Computed values

HSE06 ΔSCF on r2SCAN+rVV10 geometries predicts that a surface Hf atom (bonded to 3 O and 4 F, and to Cl of the adsorbate; 2.0 Å below the adsorbate-free surface's top heavy atom) beside intact adsorbed ZrCl4 on fluorinated monoclinic HfO2(-111) surface (18.3 F/nm²) (surface concentration Γ = 0.76 nm⁻²) (remark: its lab check passed, but had no case like this; the surface is metastable, as it has a lower form; partly dissociated, with a bond stretched by over 18%; its calibration, in a metal, may not carry over; less sure, as electrons probably drifted into a level that the hole pulls down; less sure for a transition metal in a compound) has a Hf 4f7/2 core-level binding energy (CLBE, from the surface's pre-adsorption vacuum level, aligned to one measured peak) of 24.95 eV.